Task: estimate the DFT-PBEsol result for an isolated sheet of NbOBrI (+1.5% biaxial strain in its plane).
Answer: ionization potential (IP) 5.49 eV

Task: estimate the DFT-PBEsol result for an isolated sheet of Sn2HfSe6 (+0.75% biaxial strain in its plane).
Answer: ionization potential (IP) 5.88 eV

Q: What does DFT-PBEsol give for a sheet of SnGeSe2 (+1% biaxial strain in its plane) (remark: doubtful)?
A: The ionization potential (IP) is 4.67 eV.

Q: What does DFT-PBE give for a sheet of BiSbS3?
A: The ionization potential (IP) is 6.24 eV.

Task: estimate the PBEsol+SOC result for a sheet of H2CdO2.
Answer: ionization potential (IP) 4.28 eV

Task: estimate the DFT-PBE result for an isolated sheet of MoWSeS2Te (+0.8% uniaxial strain along a shortest lattice vector) (remark: doubtful).
Answer: ionization potential (IP) 5.76 eV

Task: estimate the DFT-HSE06 result for a sheet of SnO2 (+1% uniaxial strain in its plane, at right angles to a shortest lattice vector).
Answer: ionization potential (IP) 9.59 eV

Task: estimate the DFT-PBEsol result for an isolated sheet of ReNbS4 (+2.4% biaxial strain in its plane).
Answer: ionization potential (IP) 5.65 eV

Task: estimate the DFT-PBE result for a sheet of InSbTe3 (+2% uniaxial strain along a shortest lattice vector) (remark: doubtful).
Answer: ionization potential (IP) 4.96 eV

Task: estimate the rSCAN result for an isolated sheet of CaI2 (on the lattice of PbI2).
Answer: ionization potential (IP) 7.13 eV

Task: estimate the DFT-PBE result for an isolated sheet of AlCl3 (+1% biaxial strain in its plane).
Answer: ionization potential (IP) 8.00 eV

Q: What does HSE06@PBE give for an isolated sheet of SnSSe (+0.75% uniaxial strain in its plane, at right angles to a shortest lattice vector)?
A: The ionization potential (IP) is 6.61 eV.

Q: What does vdW-DF-cx give for a sheet of Ge4SSeTe2 (+0.8% biaxial strain in its plane)?
A: The ionization potential (IP) is 4.54 eV.

Task: estimate the revTPSS result for an isolated sheet of Bi2MnS4.
Answer: ionization potential (IP) 5.59 eV

Task: estimate the DFT (LDA) result for an isolated sheet of Sn2MgO3 (+2% uniaxial strain along a shortest lattice vector).
Answer: ionization potential (IP) 5.12 eV

Task: estimate the HSE06@PBE result for an isolated sheet of ordered Bi2Se0.5Te2.5 (+3.6% uniaxial strain in its plane, at right angles to a shortest lattice vector).
Answer: ionization potential (IP) 5.55 eV

Task: estimate the PBE0@PBE result for an isolated sheet of WSTe (+0.5% biaxial strain in its plane) (remark: doubtful).
Answer: ionization potential (IP) 4.87 eV

Q: What does WC give for an isolated sheet of Ta2BiScO4S4 (remark: doubtful)?
A: The ionization potential (IP) is 5.44 eV.

Q: What does PW91 give for a sheet of SnPtSe4?
A: The ionization potential (IP) is 5.95 eV.

Task: estimate the DFT-HSE06 result for an isolated sheet of SnGe3S2Se2 (remark: doubtful).
Answer: ionization potential (IP) 5.05 eV

Task: estimate the DFT (LDA) result for an isolated sheet of InSbSeTe2 (-1% biaxial strain in its plane) (remark: doubtful: the k-points may have missed a band edge, or a crossing of bands).
Answer: ionization potential (IP) 5.56 eV

Task: estimate the MS2 result for an isolated sheet of CrSBr (+1.2% uniaxial strain in its plane, at right angles to a shortest lattice vector).
Answer: ionization potential (IP) 6.56 eV

Q: What does DFT-PBE give for a sheet of MoWS4 (+4.5% uniaxial strain in its plane, at right angles to a shortest lattice vector)?
A: The ionization potential (IP) is 5.74 eV.

Task: estimate the r²SCAN+SOC result for a sheet of LaTe2I2.
Answer: ionization potential (IP) 5.90 eV

Task: estimate the DFT-PBEsol result for an isolated sheet of PbCl2 (-0.5% uniaxial strain along a shortest lattice vector).
Answer: ionization potential (IP) 7.26 eV

Task: estimate the DFT-PBE result for an isolated sheet of PbO (-3% uniaxial strain in its plane, at right angles to a shortest lattice vector).
Answer: ionization potential (IP) 4.53 eV

Task: estimate the DFT-PBE result for an isolated sheet of Sn3ZrS8 (-1.2% biaxial strain in its plane).
Answer: ionization potential (IP) 6.62 eV

Q: What does DFT-PBEsol give for an isolated sheet of GeBi2Te4 (+1.6% biaxial strain in its plane) (remark: doubtful)?
A: The ionization potential (IP) is 5.32 eV.

Task: estimate the DFT (LDA) result for an isolated sheet of MoSSe (+2% biaxial strain in its plane).
Answer: ionization potential (IP) 5.64 eV

Task: estimate the DFT-PBE result for an isolated sheet of CaHCl.
Answer: ionization potential (IP) 6.82 eV

Q: What does DFT-PBEsol give for an isolated sheet of PtSSe (remark: doubtful)?
A: The ionization potential (IP) is 6.31 eV.

Task: estimate the HSE06@PBE result for an isolated sheet of TeI (-0.75% biaxial strain in its plane).
Answer: ionization potential (IP) 5.80 eV